Co at the Σ27 (115)[1-10] symmetric tilt grain boundary in fcc Cu, dopant on Cu site, 3.01 dopant atoms/nm² | r2SCAN + Landauer transport (remark: this method missed its lab check on pure metals' clean boundaries; may depend on the cell's size; the solute hardly binds there; the solute's site lies off the boundary plane; the functionals differ widely on the added resistance; what a magnetic solute adds depends strongly on the functional; may not be converged; the boundary changed form in its last relaxation) | specific resistance, ↑ spin channel only: 0.252 fΩ m² | spin-down specific resistance: 0.515 fΩ m²
Co_Ru substitution at the Σ3 (111)[1-10] STGB in CsCl-type RuAl, areal solute density 6.49 atoms/nm² | r2SCAN + Landauer transport (remark: this method missed its lab check on pure metals' clean boundaries; the functionals differ widely on the added resistance; what a magnetic solute adds depends strongly on the functional; the functionals differ on the solute's moment; may not be converged) | specific resistance, ↑ spin channel only: 2.19 fΩ m² | spin-down specific resistance: 5.18 fΩ m²